DFT results

Compound & Space group & Theory & Atomic volume [A^3/atom] \\
\hline
Y2Zn2TaN5 & P2_1/m & r2SCAN+rVV10 & 13.4 \\